Simulation summary

According to PET-OMAD-S+D3(BJ) (machine-learned potential), Zn3SeS2 [Imm2, No. 44] has an energy of mixing ΔE_mix (reference states: ZnSe and ZnS, both in space group F-43m) of 4.601 meV atom⁻¹.
At the BLYP level, Zn3Se2S [Imm2, No. 44] shows an energy of mixing ΔE_mix (reference states: ZnSe and ZnS, both in space group F-43m) of 5.524 meV atom⁻¹.